Computed values

Formula  System  Theory  Remark  Result
a-In–Ga–Zn–O with cation ratio In:Ga:Zn = 1:4:1  O atom (neighbours Ga at 1.84 Å (which has 4 O), In at 2.05 Å (5 O), Zn at 2.06 Å (5 O)), quenched sample #6, defects: none, rearranged to lower energy, broadening: 1 eV, energy calibration: measured ZnO peak  r²SCAN with a full core hole  such values missed their lab check; a learned potential made the glass  O K-edge absorption onset at a cross section of 0.25 Mb 531.62 eV; O K-edge absorption centroid position in the 528–548 eV window 538.73 eV; O K-edge XAS peak position (1st of 3 peaks) 534.7 eV; photon energy of O K-edge absorption peak 2 of 3 539.8 eV; photon energy at the 3rd of 3 O K-edge absorption maxima 545.6 eV
amorphous InZnO_x (In/Zn = 1/5)  O atom (neighbours Zn at 1.89 Å (which has 4 O), Zn at 1.97 Å (4 O), Zn at 1.98 Å (4 O), Zn at 2.05 Å (4 O)), pristine structure from quench run 5, 1 eV line broadening, absolute energy scale set by the measured peak of ZnO  LAK with a full core hole on r²SCAN geometries  such values missed their lab check; a learned potential made the glass  O K-edge absorption onset at a cross section of 0.25 Mb 532.14 eV; O K-edge absorption centroid position in the 528–548 eV window 538.50 eV; O K-edge XAS peak position (1st of 2 peaks) 534.6 eV; photon energy of O K-edge absorption peak 2 of 2 542.3 eV
amorphous In-Ga oxide (In:Ga = 1:5)  O atom (neighbours Ga at 1.86 Å (which has 4 O), Ga at 1.87 Å (4 O), Ga at 1.89 Å (4 O)), defect-free, quenched sample 5, 1 eV broadening, energy scale calibrated to ZnO's measured peak  LAK with a full core hole on r²SCAN geometries  such values missed their lab check; a learned potential made the glass  O K-edge absorption onset at a cross section of 0.25 Mb 533.17 eV; O K-edge absorption centroid position in the 528–548 eV window 538.99 eV; O K-edge XAS peak position (1st of 4 peaks) 534.6 eV; photon energy of O K-edge absorption peak 2 of 4 537.2 eV; photon energy at the 3rd of 4 O K-edge absorption maxima 540.2 eV; location of the 4th of 4 maxima in the O K-edge absorption cross-section 546.6 eV
a-InGaZnO4 cooled at a rate of 270 × 10¹² K/s  O atom (of a hydroxyl; neighbours Ga at 1.85 Å (which has 4 O), Zn at 2.00 Å (4 O); H at 0.974 Å; 0.97 Å from the defect) at interstitial H (charge +1; as a hydroxyl; nearest metals Ga at 2.4 Å, Zn at 2.5 Å, Ga at 3.2 Å, Ga at 3.3 Å and In at 3.4 Å), spectrum broadened by 1 eV, photon energies calibrated using the experimental ZnO peak  r²SCAN with half a core hole  such values missed their lab check; a learned potential made the glass  O K-edge absorption onset at a cross section of 0.25 Mb 534.19 eV; O K-edge absorption centroid position in the 528–548 eV window 540.26 eV; energy of the sole O K-edge XANES peak 538.6 eV
a-In–Ga–Zn–O with cation ratio In:Ga:Zn = 2:1:3  O atom (neighbours Ga at 1.88 Å (which has 5 O), In at 2.19 Å (6 O), In at 2.22 Å (6 O), In at 2.29 Å (6 O)), pristine structure from quench run 5, 1 eV line broadening, absolute energy scale set by the measured peak of ZnO  r²SCAN with a full core hole  such values missed their lab check; a learned potential made the glass  O K-edge absorption onset at a cross section of 0.25 Mb 532.05 eV; O K-edge absorption centroid position in the 528–548 eV window 538.58 eV; O K-edge XAS peak position (1st of 2 peaks) 533.8 eV; photon energy of O K-edge absorption peak 2 of 2 539.6 eV
a-In–Ga–Zn–O with cation ratio In:Ga:Zn = 1:1:2  O atom (neighbours Ga at 1.84 Å (which has 4 O), Ga at 1.88 Å (4 O), Zn at 1.95 Å (4 O)), pristine structure from quench run 7, 1 eV line broadening, absolute energy scale set by the measured peak of ZnO  LAK with a full core hole on r²SCAN geometries  such values missed their lab check; a learned potential made the glass  O K-edge absorption onset at a cross section of 0.25 Mb 532.43 eV; O K-edge absorption centroid position in the 528–548 eV window 538.70 eV; O K-edge XAS peak position (1st of 2 peaks) 534.6 eV; photon energy of O K-edge absorption peak 2 of 2 540.8 eV
amorphous InZnO_x (In/Zn = 1/1)  O atom (neighbours Zn at 1.92 Å (which has 4 O), In at 2.08 Å (5 O), In at 2.10 Å (6 O), Zn at 2.41 Å (5 O)), quenched sample #6, defects: none, rearranged to lower energy, broadening: 1 eV, energy calibration: measured ZnO peak  LAK with a full core hole on r²SCAN geometries  such values missed their lab check; a learned potential made the glass  O K-edge absorption onset at a cross section of 0.25 Mb 531.50 eV; O K-edge absorption centroid position in the 528–548 eV window 538.44 eV; O K-edge XAS peak position (1st of 3 peaks) 534.5 eV; photon energy of O K-edge absorption peak 2 of 3 540.7 eV; photon energy at the 3rd of 3 O K-edge absorption maxima 546.6 eV
amorphous Ga2O3  O atom (neighbours Ga at 1.85 Å (which has 4 O), Ga at 1.94 Å (5 O), Ga at 2.05 Å (5 O); 2.5 Å from the defect) at an O vacancy (charge +2; the missing O was bonded to 3 Ga; nearest metals Ga at 2.2 Å, Ga at 2.5 Å, Ga at 2.5 Å, Ga at 3.0 Å and Ga at 3.6 Å), spectrum broadened by 1 eV, photon energies calibrated using the experimental ZnO peak  r²SCAN with a full core hole  such values missed their lab check; a learned potential made the glass  O K-edge absorption onset at a cross section of 0.25 Mb 532.02 eV; O K-edge absorption centroid position in the 528–548 eV window 538.55 eV; O K-edge XAS peak position (1st of 5 peaks) 534.0 eV; photon energy of O K-edge absorption peak 2 of 5 535.3 eV; photon energy at the 3rd of 5 O K-edge absorption maxima 538.9 eV; location of the 4th of 5 maxima in the O K-edge absorption cross-section 541.3 eV
a-In–Ga–Zn–O with cation ratio In:Ga:Zn = 2:1:1  O atom (neighbours In at 2.08 Å (which has 4 O), In at 2.20 Å (5 O), In at 2.22 Å (5 O), In at 2.23 Å (5 O); 2.3 Å from the defect) at an O vacancy (charge 0; the missing O was bonded to 3 In; nearest metals In at 1.7 Å, In at 1.9 Å, In at 2.3 Å, In at 3.1 Å and Ga at 3.3 Å), spectrum broadened by 1 eV, photon energies calibrated using the experimental ZnO peak  r²SCAN with a full core hole  such values missed their lab check; a learned potential made the glass  O K-edge absorption onset at a cross section of 0.25 Mb 531.21 eV; O K-edge absorption centroid position in the 528–548 eV window 538.26 eV; O K-edge XAS peak position (1st of 3 peaks) 533.4 eV; photon energy of O K-edge absorption peak 2 of 3 537.9 eV; photon energy at the 3rd of 3 O K-edge absorption maxima 545.2 eV
a-In–Ga–Zn–O with cation ratio In:Ga:Zn = 5:1:6  O atom (neighbours Zn at 2.02 Å (which has 4 O), Ga at 2.07 Å (5 O), Zn at 2.10 Å (4 O), In at 2.21 Å (5 O); 3.83 Å from the defect) at an O vacancy (charge +2; the missing O was bonded to 4 Zn; nearest metals Zn at 2.0 Å, Zn at 2.1 Å, Zn at 2.1 Å, Zn at 2.3 Å and Ga at 3.3 Å), spectrum broadened by 1 eV, photon energies calibrated using the experimental ZnO peak  LAK with a full core hole on r²SCAN geometries  such values missed their lab check; a learned potential made the glass  O K-edge absorption onset at a cross section of 0.25 Mb 531.02 eV; O K-edge absorption centroid position in the 528–548 eV window 538.40 eV; O K-edge XAS peak position (1st of 6 peaks) 531.9 eV; photon energy of O K-edge absorption peak 2 of 6 534.3 eV; photon energy at the 3rd of 6 O K-edge absorption maxima 535.9 eV; location of the 4th of 6 maxima in the O K-edge absorption cross-section 537.7 eV
a-In–Ga–Zn–O with cation ratio In:Ga:Zn = 3:2:1  O atom (neighbours Zn at 1.90 Å (which has 4 O), In at 2.08 Å (5 O), In at 2.10 Å (6 O)), pristine structure from quench run 6, 1 eV line broadening, absolute energy scale set by the measured peak of ZnO  r²SCAN with half a core hole  such values missed their lab check; a learned potential made the glass  O K-edge absorption onset at a cross section of 0.25 Mb 530.89 eV; O K-edge absorption centroid position in the 528–548 eV window 538.64 eV; O K-edge XAS peak position (1st of 3 peaks) 532.7 eV; photon energy of O K-edge absorption peak 2 of 3 536.9 eV; photon energy at the 3rd of 3 O K-edge absorption maxima 540.0 eV
amorphous InZnO_x (In/Zn = 2/1)  O atom (of a hydroxyl; neighbours In at 2.11 Å (which has 5 O), In at 2.28 Å (6 O); H at 0.994 Å; 0.99 Å from the defect) at interstitial H (charge +1; as a hydroxyl; nearest metals Zn at 2.5 Å, In at 2.6 Å, In at 2.6 Å, Zn at 2.7 Å and In at 2.8 Å), spectrum broadened by 1 eV, photon energies calibrated using the experimental ZnO peak  r²SCAN with a full core hole  such values missed their lab check; a learned potential made the glass  O K-edge absorption onset at a cross section of 0.25 Mb 532.57 eV; O K-edge absorption centroid position in the 528–548 eV window 539.20 eV; O K-edge XAS peak position (1st of 2 peaks) 534.8 eV; photon energy of O K-edge absorption peak 2 of 2 539.1 eV
amorphous In-Ga-Zn oxide (In:Ga:Zn = 4:1:1)  O atom (neighbours In at 2.12 Å (which has 6 O), In at 2.16 Å (6 O), In at 2.17 Å (6 O), In at 2.26 Å (5 O)), defect-free, quenched sample 5, 1 eV broadening, energy scale calibrated to ZnO's measured peak  r²SCAN with a full core hole  such values missed their lab check; a learned potential made the glass  O K-edge absorption onset at a cross section of 0.25 Mb 531.71 eV; O K-edge absorption centroid position in the 528–548 eV window 538.08 eV; O K-edge XAS peak position (1st of 2 peaks) 533.2 eV; photon energy of O K-edge absorption peak 2 of 2 538.5 eV
amorphous InGaO_x (In/Ga = 1/1)  O atom (of a hydroxyl; neighbours Ga at 1.87 Å (which has 4 O), Ga at 1.88 Å (4 O); H at 1.014 Å; 1.01 Å from the defect) at interstitial H (charge +1; as a hydroxyl; nearest metals Ga at 2.3 Å, Ga at 2.4 Å, Ga at 2.7 Å, Ga at 2.8 Å and In at 2.9 Å), spectrum broadened by 1 eV, photon energies calibrated using the experimental ZnO peak  LAK with a full core hole on r²SCAN geometries  such values missed their lab check; a learned potential made the glass  O K-edge absorption onset at a cross section of 0.25 Mb 534.33 eV; O K-edge absorption centroid position in the 528–548 eV window 539.86 eV; energy of the sole O K-edge XANES peak 539.1 eV
a-In–Ga–Zn–O with cation ratio In:Ga:Zn = 3:1:2  O atom (neighbours Ga at 1.87 Å (which has 4 O), Ga at 1.88 Å (4 O), Ga at 1.89 Å (4 O)), pristine structure from quench run 7, 1 eV line broadening, absolute energy scale set by the measured peak of ZnO  LAK with a full core hole on r²SCAN geometries  such values missed their lab check; a learned potential made the glass  O K-edge absorption onset at a cross section of 0.25 Mb 532.97 eV; O K-edge absorption centroid position in the 528–548 eV window 538.64 eV; O K-edge XAS peak position (1st of 4 peaks) 535.1 eV; photon energy of O K-edge absorption peak 2 of 4 538.2 eV; photon energy at the 3rd of 4 O K-edge absorption maxima 539.8 eV; location of the 4th of 4 maxima in the O K-edge absorption cross-section 546.6 eV
amorphous In-Zn oxide (In:Zn = 1:2)  O atom (neighbours Zn at 1.89 Å (which has 3 O), Zn at 1.96 Å (4 O), Zn at 2.00 Å (4 O), Zn at 2.05 Å (4 O); 3.11 Å from the defect) at an O vacancy (charge 0; the missing O was bonded to 2 In and 2 Zn; nearest metals In at 1.5 Å, Zn at 1.9 Å, Zn at 2.4 Å, In at 2.5 Å and Zn at 2.9 Å), 1 eV broadening, energy scale calibrated to ZnO's measured peak  r²SCAN with a full core hole  such values missed their lab check; a learned potential made the glass; includes a lasting rearrangement of the glass  O K-edge absorption onset at a cross section of 0.25 Mb 532.11 eV; O K-edge absorption centroid position in the 528–548 eV window 538.73 eV; O K-edge XAS peak position (1st of 4 peaks) 534.5 eV; photon energy of O K-edge absorption peak 2 of 4 537.0 eV; photon energy at the 3rd of 4 O K-edge absorption maxima 542.5 eV; location of the 4th of 4 maxima in the O K-edge absorption cross-section 547.1 eV
a-In–Ga–Zn–O with cation ratio In:Ga:Zn = 2:3:1  O atom (of a hydroxyl; neighbours Ga at 1.85 Å (which has 4 O), In at 2.21 Å (6 O); H at 1.000 Å; 1.0 Å from the defect) at interstitial H (charge +1; as a hydroxyl; nearest metals Ga at 2.4 Å, In at 2.6 Å, In at 2.9 Å, Zn at 3.0 Å and Ga at 3.1 Å), spectrum broadened by 1 eV, photon energies calibrated using the experimental ZnO peak  LAK with a full core hole on r²SCAN geometries  such values missed their lab check; a learned potential made the glass; includes a lasting rearrangement of the glass  O K-edge absorption onset at a cross section of 0.25 Mb 533.40 eV; O K-edge absorption centroid position in the 528–548 eV window 539.64 eV; O K-edge XAS peak position (1st of 3 peaks) 535.8 eV; photon energy of O K-edge absorption peak 2 of 3 538.2 eV; photon energy at the 3rd of 3 O K-edge absorption maxima 543.5 eV
a-In–Ga–Zn–O with cation ratio In:Ga:Zn = 1:3:2  O atom (neighbours Ga at 1.93 Å (which has 3 O), Ga at 1.97 Å (4 O), Zn at 2.10 Å (5 O), In at 2.27 Å (5 O); 2.87 Å from the defect) at an O vacancy (charge 0; the missing O was bonded to 2 Ga and 1 Zn; nearest metals Ga at 1.5 Å, Ga at 1.5 Å, Zn at 2.0 Å, Ga at 2.9 Å and Zn at 3.5 Å), spectrum broadened by 1 eV, photon energies calibrated using the experimental ZnO peak  r²SCAN with half a core hole  such values missed their lab check; a learned potential made the glass  O K-edge absorption onset at a cross section of 0.25 Mb 531.92 eV; O K-edge absorption centroid position in the 528–548 eV window 538.61 eV; O K-edge XAS peak position (1st of 3 peaks) 534.4 eV; photon energy of O K-edge absorption peak 2 of 3 536.9 eV; photon energy at the 3rd of 3 O K-edge absorption maxima 538.7 eV
a-In–Ga–Zn–O with cation ratio In:Ga:Zn = 5:1:3  O atom (of a hydroxyl; neighbours In at 2.11 Å (which has 6 O), Zn at 2.13 Å (5 O); H at 1.008 Å; 1.01 Å from the defect) at interstitial H (charge +1; as a hydroxyl; nearest metals In at 2.5 Å, In at 2.6 Å, Zn at 2.6 Å, In at 2.7 Å and Zn at 2.7 Å), spectrum broadened by 1 eV, photon energies calibrated using the experimental ZnO peak  LAK with a full core hole on r²SCAN geometries  such values missed their lab check; a learned potential made the glass  O K-edge absorption onset at a cross section of 0.25 Mb 533.04 eV; O K-edge absorption centroid position in the 528–548 eV window 539.40 eV; O K-edge XAS peak position (1st of 4 peaks) 534.6 eV; photon energy of O K-edge absorption peak 2 of 4 536.1 eV; photon energy at the 3rd of 4 O K-edge absorption maxima 538.6 eV; location of the 4th of 4 maxima in the O K-edge absorption cross-section 540.3 eV
amorphous GaZnO_x (Ga/Zn = 1/5)  O atom (neighbours Zn at 1.96 Å (which has 4 O), Zn at 1.96 Å (4 O), Zn at 2.01 Å (4 O), Zn at 2.02 Å (4 O)), pristine structure from quench run 7, 1 eV line broadening, absolute energy scale set by the measured peak of ZnO  LAK with a full core hole on r²SCAN geometries  such values missed their lab check; a learned potential made the glass  O K-edge absorption onset at a cross section of 0.25 Mb 531.57 eV; O K-edge absorption centroid position in the 528–548 eV window 538.86 eV; O K-edge XAS peak position (1st of 3 peaks) 534.2 eV; photon energy of O K-edge absorption peak 2 of 3 537.5 eV; photon energy at the 3rd of 3 O K-edge absorption maxima 545.2 eV
amorphous InGaO_x (In/Ga = 1/2)  O atom (neighbours Ga at 1.84 Å (which has 4 O), Ga at 2.08 Å (5 O), In at 2.11 Å (6 O)), pristine structure from quench run 7, 1 eV line broadening, absolute energy scale set by the measured peak of ZnO  r²SCAN with half a core hole  such values missed their lab check; a learned potential made the glass  O K-edge absorption onset at a cross section of 0.25 Mb 531.94 eV; O K-edge absorption centroid position in the 528–548 eV window 538.70 eV; O K-edge XAS peak position (1st of 3 peaks) 535.3 eV; photon energy of O K-edge absorption peak 2 of 3 539.1 eV; photon energy at the 3rd of 3 O K-edge absorption maxima 540.9 eV
a-In–Ga–Zn–O with cation ratio In:Ga:Zn = 2:1:2  hydroxyl's O at interstitial H (charge +1)  r²SCAN with half a core hole  such values missed their lab check; a learned potential made the glass; some sites aren't minima in HSE06; some sites include a lasting rearrangement of the glass  photon energy at which the O K-edge cross-section first reaches 0.25 Mb, averaged over the 6 sites bonded to 2 In and 1 Zn (1 eV broadening, calibrated to the measured ZnO peak) 533.30 eV; photon energy at which the O K-edge cross-section first reaches 0.25 Mb, averaged over the 4 sites bonded to 1 In and 1 Zn (1 eV broadening, calibrated to the measured ZnO peak) 533.38 eV; photon energy at which the O K-edge cross-section first reaches 0.25 Mb, averaged over the 4 sites bonded to 1 In and 2 Zn (1 eV broadening, calibrated to the measured ZnO peak) 533.76 eV; O K-edge NEXAFS centroid position (528 to 548 eV, broadened by 1 eV, energy axis calibrated on the experimental ZnO peak, mean of 28 absorbing sites) 540.07 eV; normalized first moment of the O K-edge XAS over 528–548 eV (1 eV broadening, energy axis aligned to the experimental ZnO peak, lowest of 28 sites) 539.46 eV; highest O K-edge XAS centroid among 28 sites (528–548 eV window, 1 eV broadening, aligned to the experimental peak of ZnO) 540.54 eV
amorphous In2O3  O atom (neighbours In at 2.01 Å (which has 6 O), In at 2.10 Å (5 O), In at 2.14 Å (6 O)), pristine structure from quench run 5, 1 eV line broadening, absolute energy scale set by the measured peak of ZnO  r²SCAN with a full core hole  such values missed their lab check; a learned potential made the glass  O K-edge absorption onset at a cross section of 0.25 Mb 531.46 eV; O K-edge absorption centroid position in the 528–548 eV window 538.19 eV; O K-edge XAS peak position (1st of 2 peaks) 533.7 eV; photon energy of O K-edge absorption peak 2 of 2 536.2 eV
amorphous GaZnO_x (Ga/Zn = 1/1)  O atom (neighbours Ga at 1.84 Å (which has 4 O), Zn at 1.90 Å (4 O), Zn at 1.94 Å (4 O)), pristine structure from quench run 8, 1 eV line broadening, absolute energy scale set by the measured peak of ZnO  LAK with a full core hole on r²SCAN geometries  such values missed their lab check; a learned potential made the glass  O K-edge absorption onset at a cross section of 0.25 Mb 532.13 eV; O K-edge absorption centroid position in the 528–548 eV window 538.49 eV; O K-edge XAS peak position (1st of 2 peaks) 536.0 eV; photon energy of O K-edge absorption peak 2 of 2 543.5 eV
amorphous InGaO_x (In/Ga = 3/1)  O atom (neighbours Ga at 1.98 Å (which has 4 O), Ga at 2.08 Å (5 O), In at 2.24 Å (5 O), In at 2.29 Å (5 O); 2.19 Å from the defect) at an O vacancy (charge +2; the missing O was bonded to 2 In and 1 Ga; nearest metals In at 2.3 Å, Ga at 2.3 Å, In at 2.4 Å, Ga at 3.2 Å and In at 3.4 Å), spectrum broadened by 1 eV, photon energies calibrated using the experimental ZnO peak  LAK with a full core hole on r²SCAN geometries  such values missed their lab check; a learned potential made the glass; includes a lasting rearrangement of the glass  O K-edge absorption onset at a cross section of 0.25 Mb 531.58 eV; O K-edge absorption centroid position in the 528–548 eV window 538.23 eV; O K-edge XAS peak position (1st of 3 peaks) 533.7 eV; photon energy of O K-edge absorption peak 2 of 3 536.3 eV; photon energy at the 3rd of 3 O K-edge absorption maxima 539.2 eV
amorphous In-Zn oxide (In:Zn = 1:3)  O atom (of a hydroxyl; neighbours In at 2.10 Å (which has 6 O), In at 2.20 Å (5 O), In at 2.32 Å (6 O); H at 0.973 Å; 0.97 Å from the defect) at interstitial H (charge +1; as a hydroxyl; nearest metals Zn at 2.3 Å, In at 2.5 Å, In at 2.5 Å, In at 2.7 Å and In at 2.8 Å), 1 eV broadening, energy scale calibrated to ZnO's measured peak  r²SCAN with half a core hole  such values missed their lab check; a learned potential made the glass  O K-edge absorption onset at a cross section of 0.25 Mb 533.66 eV; O K-edge absorption centroid position in the 528–548 eV window 540.07 eV; O K-edge XAS peak position (1st of 2 peaks) 536.2 eV; photon energy of O K-edge absorption peak 2 of 2 541.2 eV